Calculated properties

Within PBEsol, a neutral Ba vacancy in Ba2CN2Br2 in C2/m (28-atom cell) is found to have a net spin moment of the cell of 2 μB and a largest spin moment on one atom of 0.216 μB.
Within r²SCAN+SOC, TiIr₅ in #65 is found to have an energy of formation of -0.49 eV per atom.